First-principles data

Task: estimate the ωB97M-V//ωB97X-D3(BJ) result for the gas-phase dissociative ionization e⁻ + AsH2(OtBu) → AsH(OtBu)⁺ + H + 2 e⁻ (remark: not checked against measurements).
Answer: Eth (thermochemical, 0 K) 10.38 eV

Q: What does HSE06 on r2SCAN+rVV10 geometries give for tetragonal (P42/nmc) HfO2 with Sc on 6.25% of the cation sites and F on 3.12% of the anion sites (stress-free, one quasi-random Hf30Sc2O62F2 cell) (remark: the same calculation in r2SCAN+rVV10 missed its lab check)?
A: The total energy relative to the ferroelectric orthorhombic phase (Pca21) is 72.9 meV per formula unit.

Q: What does r2SCAN+rVV10 give for Hf₀.₅Zr₀.₅O₂ (polar orthorhombic, No. 29) doped with Al and Nb on 12.5% and 12.5% of the cation sites respectively (stress-free, one quasi-random Hf12Zr12Al4Nb4O64 cell)?
A: The CN_eff(Al) is 5.4, the mean bond distance of Al to its bonded neighbours is 1.929 Å, the CN_eff(Hf) is 6.4, the mean bond distance of Hf to its bonded neighbours is 2.112 Å, the CN_eff(Zr) is 6.3 and the mean bond distance of Zr to its bonded neighbours is 2.123 Å.

Task: estimate the HSE06 on r2SCAN geometries result for an O atom (bonded to 1 Ga and 2 Zn; 3.44 Å from the defect) at an O vacancy holding two H (charge 0; as two H on metals; the missing O was bonded to 1 Ga and 2 Zn; nearest metals Zn at 1.5 Å, Zn at 2.7 Å, Zn at 2.8 Å, Zn at 3.5 Å and Ga at 3.5 Å) in InGaZnO₄ in the amorphous phase (remark: such values missed their lab check; a learned potential made the glass; the structure isn't a minimum in HSE06; includes a lasting rearrangement of the glass).
Answer: ¹⁷O QCC (C_Q) 4.46 MHz